compound & system & theory & remark & result \\
\hline
am-InGaZnO4 & Ga atom (bonded to 5 O; 3.64 Å from the defect) at interstitial H (charge +1; as a hydroxyl; nearest metals Ga at 2.6 Å, In at 2.6 Å, Zn at 2.6 Å, Zn at 2.9 Å and Ga at 3.2 Å) & HSE06 on r2SCAN geometries & such values missed their lab check; a learned potential made the glass; includes a lasting rearrangement of the glass & ⁷¹Ga C_Q 18.7 MHz \\
amorphous Ga2O3 & Ga atom (bonded to 4 O; 3.69 Å from the defect) (the higher in coupling of 2 such) at an O vacancy holding two H (charge +2; as one H on metal and a hydroxyl; the missing O was bonded to 4 Ga; nearest metals Ga at 1.8 Å, Ga at 2.1 Å, Ga at 2.2 Å, Ga at 2.4 Å and Ga at 3.3 Å) & r²SCAN & such values missed their lab check; a learned potential made the glass & ⁷¹Ga C_Q -12.7 MHz; electric field gradient asymmetry parameter 0.17 \\